Computed values

r2SCAN+D4 run on BaLuP2O8 (P-3m1), under biaxial strain of -2% in the (0001) plane finished: density of states within about 0.4 eV of the Fermi energy = 0.748 states/eV per atom, total energy per atom referenced to zero strain = 6.075 meV atom⁻¹, ⟨σ∥⟩ (tension positive) = -3.250 GPa
GGA-PBEsol run on InZrN2 (Fd-3m) finished: density of states within about 0.4 eV of the Fermi energy = 0.369 states/eV per atom, total-energy difference E − E(ordered P4/mmm) = 46.14 meV atom⁻¹
OFR2 run on SnPt4S7Se3 (P3m1), at 6 GPa finished: density of states within about 0.4 eV of the Fermi energy = 0.150 states/eV per atom
r2SCAN+SOC run on Ba2SrY3Ag3Sn3 (Imm2) finished: density of states within about 0.4 eV of the Fermi energy = 0.522 states/eV per atom